Calculated properties

| formula | symmetry | functional | result |
|---|---|---|---|
| CrRhIr3 | Cm | DFT-r2SCAN | mean Bader basin volume (Cr) 9.3 Å³; mean Bader basin volume (Rh) 13.6 Å³; mean Bader basin volume (Ir) 15.5 Å³ |
| Pt5ZnP | P4/mmm | DFT-r2SCAN | mean Bader basin volume (Pt) 16.9 Å³; mean Bader basin volume (Zn) 9.9 Å³; mean Bader basin volume (P) 10.7 Å³ |
| Sr2MgUS5 | Cmc21 | DFT-r2SCAN | mean Bader basin volume (Sr) 19.1 Å³; mean Bader basin volume (Mg) 6.1 Å³; mean Bader basin volume (U) 19.7 Å³; mean Bader basin volume (S) 31.3 Å³ |
| Ca2Au8Sn | C2/m | DFT-r2SCAN | mean Bader basin volume (Ca) 13.2 Å³; mean Bader basin volume (Au) 22.0 Å³; mean Bader basin volume (Sn) 23.2 Å³ |
| YScAg2Sn2 | P3m1 | DFT-r2SCAN | mean Bader basin volume (Y) 16.7 Å³; mean Bader basin volume (Sc) 13.1 Å³; mean Bader basin volume (Ag) 23.8 Å³; mean Bader basin volume (Sn) 29.2 Å³ |
| Fe3GaB | C2/m | DFT-r2SCAN | mean Bader basin volume (Fe) 10.9 Å³; mean Bader basin volume (Ga) 14.4 Å³; mean Bader basin volume (B) 7.9 Å³ |
| AuSb3 | Cmmm | r2SCAN+rVV10 | mean Bader basin volume (Au) 24.3 Å³; mean Bader basin volume (Sb) 25.8 Å³ |
| GaHfF5 | C2/c | DFT-r2SCAN | mean Bader basin volume (Ga) 25.5 Å³; mean Bader basin volume (Hf) 9.9 Å³; mean Bader basin volume (F) 17.0 Å³ |
| Ni2CrS4 | Imma | DFT-r2SCAN | mean Bader basin volume (Ni) 11.1 Å³; mean Bader basin volume (Cr) 9.2 Å³; mean Bader basin volume (S) 20.0 Å³ |
| Ti3Fe4As4 | Pm | DFT-r2SCAN | mean Bader basin volume (Ti) 10.4 Å³; mean Bader basin volume (Fe) 12.6 Å³; mean Bader basin volume (As) 21.3 Å³ |
| LiTl2BSe4 | I-4 | r2SCAN+rVV10 | mean Bader basin volume (Li) 4.1 Å³; mean Bader basin volume (Tl) 26.7 Å³; mean Bader basin volume (B) 6.5 Å³; mean Bader basin volume (Se) 31.6 Å³ |
| Tm2Os3Ga10 | P4/mbm | DFT-r2SCAN | mean Bader basin volume (Tm) 14.7 Å³; mean Bader basin volume (Os) 21.2 Å³; mean Bader basin volume (Ga) 15.2 Å³ |
| Ag6V2O5(AsO4)2 | C2/c | DFT-r2SCAN | mean Bader basin volume (Ag) 17.9 Å³; mean Bader basin volume (V) 7.1 Å³; mean Bader basin volume (As) 7.5 Å³; mean Bader basin volume (O) 12.9 Å³ |
| C9H5AsS2 | P2_1/c | r2SCAN+rVV10 | mean Bader basin volume (C) 11.4 Å³; mean Bader basin volume (H) 6.2 Å³; mean Bader basin volume (As) 26.9 Å³; mean Bader basin volume (S) 25.9 Å³ |
| Mn3Pd4Zn | I4/mmm | DFT-r2SCAN | mean Bader basin volume (Mn) 11.3 Å³; mean Bader basin volume (Pd) 17.7 Å³; mean Bader basin volume (Zn) 11.8 Å³ |
| Y3In2Ga3O12 garnet | - | DFT-r2SCAN | mean Bader basin volume (Y) 12.3 Å³; mean Bader basin volume (In) 11.3 Å³; mean Bader basin volume (Ga) 8.9 Å³; mean Bader basin volume (O) 13.6 Å³ |
| C16H8O9Sn3 | P-1 | r2SCAN+rVV10 | mean Bader basin volume (Sn) 25.5 Å³; mean Bader basin volume (H) 6.5 Å³; mean Bader basin volume (C) 8.8 Å³; mean Bader basin volume (O) 15.2 Å³ |
| Ga(SO4)F | C2/c | DFT-r2SCAN | mean Bader basin volume (Ga) 6.5 Å³; mean Bader basin volume (S) 3.3 Å³; mean Bader basin volume (O) 13.9 Å³; mean Bader basin volume (F) 13.2 Å³ |
| Y2Hf4Al3C3 | C2/c | DFT-r2SCAN | mean Bader basin volume (Y) 15.8 Å³; mean Bader basin volume (Hf) 14.4 Å³; mean Bader basin volume (Al) 25.5 Å³; mean Bader basin volume (C) 15.2 Å³ |
| VC10N2H8F3 | I222 | r2SCAN+rVV10 | mean Bader basin volume (N) 13.2 Å³; mean Bader basin volume (H) 5.7 Å³; mean Bader basin volume (V) 7.8 Å³; mean Bader basin volume (C) 10.6 Å³; mean Bader basin volume (F) 15.4 Å³ |
| Sc3Ga5 | Pnma | DFT-r2SCAN | mean Bader basin volume (Sc) 12.0 Å³; mean Bader basin volume (Ga) 21.7 Å³ |
| SrCu4Si2 | I4/mcm | DFT-r2SCAN | mean Bader basin volume (Sr) 17.7 Å³; mean Bader basin volume (Cu) 13.3 Å³; mean Bader basin volume (Si) 18.1 Å³ |
| TiFe6Ga | P4/mmm | DFT-r2SCAN | mean Bader basin volume (Ti) 9.7 Å³; mean Bader basin volume (Fe) 12.7 Å³; mean Bader basin volume (Ga) 12.8 Å³ |
| Ba2BiTeO6 | Fm-3m | DFT-r2SCAN | mean Bader basin volume (Ba) 24.4 Å³; mean Bader basin volume (Bi) 16.4 Å³; mean Bader basin volume (Te) 10.7 Å³; mean Bader basin volume (O) 14.6 Å³ |
| AgCuRhO4 | Imma | r2SCAN+U | mean Bader basin volume (Ag) 17.8 Å³; mean Bader basin volume (Cu) 10.0 Å³; mean Bader basin volume (Rh) 10.8 Å³; mean Bader basin volume (O) 11.3 Å³ |
| Cu2MgSbSe4 | I-42m | r2SCAN+rVV10 | mean Bader basin volume (Cu) 15.4 Å³; mean Bader basin volume (Mg) 6.9 Å³; mean Bader basin volume (Sb) 26.6 Å³; mean Bader basin volume (Se) 32.7 Å³ |
| ε-silver vanadium oxide | - | DFT-r2SCAN | mean Bader basin volume (Ag) 17.9 Å³; mean Bader basin volume (V) 6.6 Å³; mean Bader basin volume (O) 12.8 Å³ |
| Mg2PtAu4 | I4/mmm | DFT-r2SCAN | mean Bader basin volume (Mg) 5.9 Å³; mean Bader basin volume (Pt) 21.2 Å³; mean Bader basin volume (Au) 23.6 Å³ |
| NdZnSn | P6_3/mmc | DFT-r2SCAN | mean Bader basin volume (Nd) 22.0 Å³; mean Bader basin volume (Zn) 19.4 Å³; mean Bader basin volume (Sn) 33.0 Å³ |
| Sc2In | P-62m | DFT-r2SCAN | mean Bader basin volume (Sc) 15.6 Å³; mean Bader basin volume (In) 39.7 Å³ |
| Nb2FeCo3 | P6_3/mmc | DFT-r2SCAN | mean Bader basin volume (Nb) 14.4 Å³; mean Bader basin volume (Fe) 11.9 Å³; mean Bader basin volume (Co) 12.7 Å³ |
| Sr3SbAs | P2_1/c | r2SCAN+rVV10 | mean Bader basin volume (Sr) 22.7 Å³; mean Bader basin volume (Sb) 58.9 Å³; mean Bader basin volume (As) 48.6 Å³ |